First-principles data

crystal  space group  case  functional  remark  γ_surf [J/m2]
SnHg3Se4  I-42m  (100) surface, 6.3 Å film  PET-OMAD-S (machine-learned potential)  -  0.3
TiTa4W5  P4/mmm  (110) surface, 6.8 Å film  EAM (force field)  -  2.1
HfPdCuSi2  I-4m2  (100) surface, 3.8 Å film  PBEsol  -  2.0
Fe7Co(110) slab  Fmmm, no. 69  slab thickness = 9.9 Å  EAM (force field)  -  1.4
CaNbIr2Al  I-4m2  (100) surface, 6.2 Å film  SG4  doubtful: it includes the strain energy of another functional's geometry  1.8
NbIr3  P63/mmc  (0001) surface, 8.9 Å film  r2SCAN  -  2.8
Ba3Ga2Si4(110) slab  C2/m, no. 12  slab thickness = 7.9 Å  r2SCAN  -  0.7
Sc2Cu2In(101) slab  P4/mbm, no. 127  slab thickness = 12.3 Å  HSE06  doubtful: it includes the strain energy of another functional's geometry  1.5
Ag2Cu7(11-20) slab  P-31m, no. 162  slab thickness = 4.6 Å  PBEsol  -  1.6
TlAuI6(010) slab  C2/m, no. 12  slab thickness = 11.2 Å  optB88-vdW  doubtful: it includes the strain energy of another functional's geometry  0.2
Pd3Ge  Pnma  (010) surface, 11.6 Å film  vdW-DF-cx  doubtful: it includes the strain energy of another functional's geometry  2.0
CaLa2Ni4Ga2(001) slab  C2/m, no. 12  slab thickness = 8.0 Å  MS-B86bl  doubtful: it includes the strain energy of another functional's geometry  1.0